rev-vdW-DF2 gives the reaction Rh(C2H4)2(acac)* → Rh(C2H4)2* + acac* on Rh(211) precovered with 7.9 O per nm² (1.78 nm² cell, acac: acetylacetonate) (remark: the barrier may be too high, as the path starts above the reactants' lowest state; the saddle has no imaginary mode on a rigid slab; the layer rearranges into a higher form than its reference, and a lower one may exist; DFT didn't follow the whole path) a length of the breaking Rh-O bond in the transition state of 2.39 Å, a q$_{Bader}$(ads) at the TS of 0.40 e and a zero-point energy contribution to the forward activation barrier of -0.08 eV.